## CoPt₆In (space group P4/mmm), (001)-plane biaxial strain: +1%
r²SCAN results
remark: not the ground state
atomic volume: 15.5 Å^3/atom